DFT results

- LaNiGe2 (Cmcm): r2SCAN+rVV10 mean atomic volume 19.1 Å^3/atom